Computed values

wurtzite AlN, Ge–O complex (Ge_{Al}–O_{N}), charge -1, spin 1/2, about C1 symmetry, nucleus: Al with 1 O at 1.84 Å and 3 N at 1.90 to 1.96 Å, 2.77 Å from the atom with the most spin / DD-PBE0 on HSE06 geometries (remark: this charge is never the stable one; the isotropic part lacks core polarization) / isotropic ²⁷Al hyperfine coupling a 66.3 MHz / axial ²⁷Al hyperfine coupling b (A∥ = a + 2b) 10.6 MHz
α-Al2O3 (R-3c), Tc on Al's site, charge 0, spin 1, about C1 symmetry, nucleus: Al with 6 O at 1.83 to 1.98 Å, 3.27 Å from the atom with the most spin / DD-PBE0 on HSE06 geometries (remark: the isotropic part lacks core polarization) / isotropic ²⁷Al hyperfine coupling a 6.91 MHz / axial ²⁷Al hyperfine coupling b (A∥ = a + 2b) 0.84 MHz